| Crystal | Space group | Case | Method | Remark | Result |
|---|---|---|---|---|---|
| bare TiN (100) substrate | - | N atom (in NH2; bonded to 2 H, and to Ti of the surface) of the adsorbed product of the step NH3 → NH2* + H* (NH3 dissociates at a bond to H), θ = 0.86 nm⁻² | r2SCAN ΔSCF on r2SCAN+rVV10 geometries | its lab check passed, but had no case like this; the program warned about the relaxation's electronic state; the product may have lower forms | N 1s core-level binding energy (CLBE, Fermi-level reference, aligned to one measured peak) 397.38 eV; nitrogen 1s core-electron binding energy shift (ΔCEBE) from the same level in the substrate 0.16 eV; N 1s BE shift from the substrate line (initial-state part only) -1.05 eV; final-state contribution to the N 1s core-level shift relative to the substrate peak 1.21 eV |
| amorphous InGaZnO_x (In/Ga/Zn molar ratio 2/1/2) | - | O atom (of a hydroxyl; neighbours Zn at 2.07 Å (which has 4 O), In at 2.13 Å (6 O), In at 2.19 Å (5 O); H at 0.998 Å; 1.0 Å from the defect) at interstitial H (charge +1; as a hydroxyl; nearest metals Zn at 2.4 Å, Zn at 2.4 Å, In at 2.5 Å, In at 2.6 Å and Ga at 2.7 Å) | HSE06 on r2SCAN geometries | such values missed their lab check; a learned potential made the glass | oxygen-17 quadrupolar coupling C_Q -3.80 MHz; ηQ 0.85 |
| bare Ir(111) | - | surface Ir atom (bonded to 9 Ir, and to 2 C of the adsorbate; 0.2 Å above the adsorbate-free surface's top heavy atom) beside intact adsorbed (1,3-cyclohexadiene)(methylcyclopentadienyl)iridium, coverage 0.98 per nm² | RPBE ΔSCF on r2SCAN+rVV10 geometries | its lab check passed, but had no case like this; partly dissociated, with a bond stretched by over 18% | Ir 4f7/2 core-level binding energy (CLBE, Fermi-level reference, aligned to one measured peak) 60.65 eV; iridium 4f7/2 core-electron binding energy shift (ΔCEBE) from the same level in the substrate -0.15 eV |
| CH3C(CH2)(CH3)NH2* → CH3C(CH2)2NH2* + H* on Pt(111) | - | - | RPBE//rev-vdW-DF2 | - | Ea from the adsorbed reactant 0.93 eV |
| an O vacancy with added NH near the interface of SiO2 on the polar faces of 4H-SiC (model 3) | - | 0.8 Å into the amorphous SiO2 from interface 1, the Si face, (0001), of 4H-SiC against SiO2 | HISS | one site in one model; not checked against measurements | passivation reaction energy (negative if exothermic) exchanging atoms with N2 molecules and H2 molecules (Fermi level at mid-gap of 4H-SiC) -2.01 eV; passivation reaction energy (negative if exothermic) from NH3, releasing H2 (Fermi level at mid-gap of 4H-SiC) -0.79 eV |
| the reaction MoF6(g) + 2 NH3(g) → MoN(s) + 1/2 N2(g) + 6 HF(g) | - | - | rev-vdW-DF2 | this method missed its lab check, putting depositions too far uphill | reaction energy (electronic) 1.98 eV; ΔrG at 200 °C, pi = 1 bar for every gas -0.50 eV; ΔrG at 300 °C, pi = 1 bar for every gas -0.96 eV; ΔrG at 400 °C, pi = 1 bar for every gas -1.43 eV |
| loss of H from SiHCl3* giving SiCl3* + H* on Si-terminated MnP-type RhSi(011), axes b < a < c, pre-dosed with 12.6 Si per nm² | - | lateral cell area: 1.58 nm² | RPBE//rev-vdW-DF2 | the search may have missed a lower arrangement of the layer; the reactant is unbound in this method, so this means little | Ea from the adsorbed reactant 0.50 eV |
| fluorinated rutile SnO2(110), with 9.3 F per nm² | - | reaction Sn* + 4 F* + 4 HI(g) → Sn vacancy + SnI4(g) + 4 HF(g) at a top Sn atom (originally bonded to 5 O and 1 F), 1.29 nm² cell | RPBE//r2SCAN+rVV10 | r2SCAN+rVV10 missed its lab check on which materials etch; sensitive to the slab's thickness | ΔE_rxn per atom removed (overall reaction) 0.24 eV |
| clean Mo(110) surface | - | C atom (bonded to H and 2 C, and to Mo of the surface; one of 2 alike) of intact adsorbed CoCp2, θ = 0.89 nm⁻² | PBEsol ΔSCF on r2SCAN+rVV10 geometries | not checked against measurements; partly dissociated, with a bond stretched by over 18% | shift in C 1s core ionisation energy (binding energy plus adsorbate-free surface work function) relative to carbon attached to 4 H in CH4 gas -2.28 eV |
| 4H-SiC | P63mc | point defect La_Si, 4H, site Si_k, charge 0, 2S = 1, n_def = 1 × 10²⁰ cm⁻³ | HSE06 (partly with r2SCAN force constants) + T-matrix and Boltzmann transport | the same calculation in r2SCAN missed its lab check; leaves out scattering by the defect's spin or reorientation; from a small supercell, whose images affect the defect strongly; the force constants are rough | average mass-only phonon-defect scattering rate at 2 THz 1.5 ns⁻¹; average mass-only phonon-defect scattering rate at 3 THz 13 ns⁻¹; average mass-only phonon-defect scattering rate at 4 THz 120 ns⁻¹; average mass-only phonon-defect scattering rate at 6 THz 230 ns⁻¹; average mass-only phonon-defect scattering rate at 8 THz 70 ns⁻¹; average mass-only phonon-defect scattering rate at 12 THz 66 ns⁻¹ |
| polar orthorhombic (Pca21) Hf0.75Zr0.25O2 with La on 12.5% of the cation sites and compensating vacancies on 3.12% of the O sites | - | cell and ions relaxed to zero stress, single Hf21Zr7La4O62 SQS cell | HSE06 on r2SCAN+rVV10 geometries | not checked against measurements | calculated electronic band gap (counting any defect levels) 5.54 eV |
| e⁻ + SnH3(bis(trimethylsilyl)amide) → SnH3 + rearranged bis(trimethylsilyl)amide⁺ + 2 e⁻ in the gas phase | - | hmds: bis(trimethylsilyl)amido | r2SCAN-D4//ωB97X-D3(BJ) | not checked against measurements | thermochemical threshold Eth(0 K) 8.88 eV |